Simulation summary

Crystal & Space group & Theory & avg. NN distance at the Ni site (4 neighbors) [angstrom] \\
\hline
Ni1 P6 Sr1 & C2/m & DFT-r2SCAN & 2.242 \\
nickel(II) chloride (NiCl2) & P21/c & r2SCAN+rVV10 & 2.188 \\